We ran VASP (PBEsol with hybrid band edges) on As-doped (10^17.85 cm⁻³) ZnTe alloyed with 10% CdTe and grown at 1000 °C with an anion share of 0.5 and found that its log10 of the holes per cm³ is 17.75, its acceptor level is 0.0519 eV, its log10 of the compensating charge per cm³ is 14.89 and its supersaturation is -0.657 eV. We ran HSE06 on Th2O2NF in R3m and found that its computed least direct gap is 4.54 eV, its density is 9.82 g/cm³ and its energy above competing phases is 35 meV/atom. We ran HSE06 on cubic Al(CN)<sub>3</sub> in Fm-3m and found that its computed least direct gap is 6.83 eV. We ran PBE on a (10-12)-oriented hexagonal BaYGa<sub>4</sub> surface in P6/mmm and found that its work function is 3.29 eV. When SiGeO<sub>4</sub> with the STF topology at 365 K and 6 bar is calculated with PBE-D3(BJ), the energy above the quartz form is 17.8 kJ/mol per T. When Ba3PbNd8Pd4O20 in Pc is calculated with r2SCAN, the volume is 15.1 Å³ per atom. We ran r2SCAN on a (10-1)-oriented monoclinic WAs<sub>2</sub> surface in C2/m and found that its work function is 5.09 eV. When the (12-32) surface plane of B6 Ni12 Tb1 in R-3m, rhombohedral (ISPIN = 1) is calculated with r2SCAN, the work function is 4.43 eV. We ran r2SCAN+rVV10 on a (110)-oriented tetragonal LiHg<sub>4</sub>Po<sub>5</sub> surface in I-4 and found that its surface energy is 0.22 J/m². We ran HSE06 on rhombohedral PbHgF<sub>6</sub> in R-3 and found that its computed least direct gap is 3.08 eV. We ran our DFT code (PBEsol) on SiC: 4H-SiC with 2 N and 1 O added, and 1 C and 1 Si removed, in charge state −1, structure 4b2667 and found that its energy from the start is -1.75 eV. We ran PySCF (B3LYP, small basis) on HF with O=C(O)C(F)(F)C(F)(F)F at 180 °C and 3000 Pa (remark: the pressure is the additive's, beside 1,000 Pa of HF) and found that its helper's saddle energy on nitride is -0.46 eV, its helper's share of the nitride's rate is 0.95, its helper's saddle energy on oxide is 0.11 eV and its log10 of the selectivity for nitride is 3.95. As measured, PbF4 (I4/mmm) has a formation enthalpy of -225.1 kcal/mol (single crystal, 298 K). We ran r2SCAN on PbF4 in I4/mmm and found that its formation energy is -2.04 eV per atom. We ran PBEsol on monoclinic ordered W<sub>0.25</sub>Mo<sub>1.75</sub>N<sub>3</sub> in Cm (compare: mixture) and found that its volume in PBEsol is 9.82 Å³ per atom and its formation energy in PBEsol is -0.587 eV per atom. In experiments on LaOs2 (Fd-3m), the band gap is 0 eV (C15, a metal, no gap). When cubic Laves phase LaOs<sub>2</sub> is calculated with PBE, the computed band gap is 0.00 eV. When orthorhombic Cs<sub>2</sub>ZnS<sub>2</sub> in Ibam is calculated with r2SCAN+rVV10, the volume is 31.4 Å³ per atom. We ran VASP (PBE, initial state) on H–Si(NH)–O–Si–H dimers at +0.5% strain and found that its N 1s shift is -0.30 eV and its Si 2p shift of the left atom is 0.34 eV. We ran r2SCAN+rVV10 on triclinic RhTaF<sub>8</sub> in P-1 and found that its density is 5.31 g/cm³ and its cohesive energy is 4.93 eV/atom. When Sn solute in (001)-oriented Ge (−2% strain) in contact with Br at Δμ = −0.3 eV is calculated with our DFT code (r2SCAN), the surface energy is 0.532 J/m², the mean surface stress is -0.135 N/m, the distance to a phase boundary is 0.48 eV and the segregation energy is -0.387 eV. When monoclinic NaInTe<sub>2</sub>O<sub>8</sub> in C2/m is calculated with r2SCAN, the net magnetic moment is 0.00 μB per atom. When hexagonal Pr<sub>2</sub>ThCo<sub>4</sub>I in P-6m2 is calculated with r2SCAN, the density is 7.95 g/cm³, the energy above competing phases is 26 meV/atom and the states at Fermi level is 0.66 per eV per atom. We ran r2SCAN on trigonal Ba<sub>2</sub>H<sub>3</sub>I in P-3m1 and found that its net magnetic moment is 0.00 μB per atom. When GaAs, doped with 10^18.4 cm⁻³ Zn, grown at 900 °C with anion share 0.7 is calculated with VASP (PBEsol), the log10 of the holes per cm³ is 18.40, the acceptor level is 0.0212 eV, the log10 of the compensating charge per cm³ is 15.48, the log10 of the solubility per cm³ is 20.86 and the supersaturation is -1.16 eV. We ran r2SCAN on tetragonal MgHf<sub>2</sub>ZrN<sub>4</sub> in I4/mmm and found that its formation energy is -1.80 eV per atom. We ran r2SCAN on tetragonal Gd<sub>2</sub>CuO<sub>4</sub> in I4/mmm and found that its computed least direct gap is 0.97 eV. When tetragonal Mg<sub>2</sub>Rh<sub>2</sub>Al in I4/mmm is calculated with r2SCAN, the computed band gap is 0.00 eV. When ErYIr2 in Fm-3m is calculated with r2SCAN, the formation energy is -0.93 eV per atom. When tetragonal EuCuTeF in P4/nmm is calculated with r2SCAN (remark: the magnetic order is undecided), the net magnetic moment is 1.75 μB per atom. We ran r2SCAN on monoclinic Tb<sub>2</sub>ThNi<sub>2</sub> in C2/m and found that its volume is 22.7 Å³ per atom. We ran HSE06 on Nd2PO2Cl in P21/m (remark: 4f levels left out) and found that its computed least direct gap is 0.70 eV. We ran r2SCAN+rVV10 on a (01-15)-oriented rhombohedral Au<sub>2</sub>InGa<sub>2</sub>Sn surface in R3m and found that its surface energy is 0.75 J/m². We ran HSE06 on triclinic Na<sub>4</sub>GeO<sub>4</sub> in P-1 and found that its computed band gap is 4.66 eV.